Calculated properties

Task: estimate the MACE-MPA-0 (machine-learned potential) result for trigonal Cu4SSeTe2 in P3m1 (+2% biaxial strain in the (10-10) plane).
Answer: strain energy per atom 3.124 meV per atom and ⟨σ∥⟩ (tension positive) 1.128 GPa

Q: What does HSE06 give for orthorhombic TaNb2N3 in Imm2?
A: The calculated energy gap is 0.9 eV.

Q: What does vdW-DF give for monoclinic InGaSSe2 in Cc (-1.5% biaxial strain in the (010) plane, other dimensions held)?
A: The calculated energy gap is 0.8 eV.

Q: What does HSE06 give for rhombohedral KRhSe2 in R3m (+3% biaxial strain in the (0001) plane, other dimensions held)?
A: The calculated energy gap is 1.6 eV.